First-principles data

* TiMo2NbS8 [P3m1], -1% [1-100] uniaxial strain: GFN1-xTB (tight binding) volume per atom 17.1 Å³/atom
* AgIn [P3m1], +1.6% biaxial strain parallel to (0001): r²SCAN volume per atom 21.3 Å³/atom